Calculations on SrNiRuB2 in I-4m2 with r2SCAN yield a spectral position of the reflectivity minimum of 410 nm and a dip reflectivity R_dip of 35 %.
Calculations on BaCaCuSi3 in Fmmm with r2SCAN yield a spectral position of the reflectivity minimum of 610 nm and a dip reflectivity R_dip of 38 %.